Calculated properties

Within DFT (PBE), ordered Hf0.25Zr0.75O2 (Pmm2) is found to have a CBM effective mass of 0.82 mₑ.